Simulation summary

formula	space group	method	gain of the lowest order found, collinear or not, over the try's own [meV per magnetic atom]	gain of a non-collinear order with the crystal held [meV per magnetic atom]	gain of a non-collinear order over the lowest collinear one [meV per magnetic atom]	gain of a non-coplanar order over the lowest flat or collinear one [meV per magnetic atom]	lead of the lowest order, collinear or not, over parallel spins [meV per magnetic atom]	magnetisation with spins free to turn [T]
Mo2Ca3O7	Cc	r²SCAN+U	0.0	0.0	0.0	0.0	39.1	0.00
FeCaSi2O6 hedenbergite	-	r²SCAN+U	0.0	0.0	0.0	0.0	2	0.00
CaMoO3	Pnma	r²SCAN+U	0.0	0.0	0.0	0.0	62.4	0.00